Computed values

LiCo2O4 (space group C2/c) | r2SCAN+U | distance to the next valence band of its spin 0.02 eV
BaMn2Sb2 (space group I4/mmm) | r2SCAN+rVV10 | volume 27.6 Å³ per atom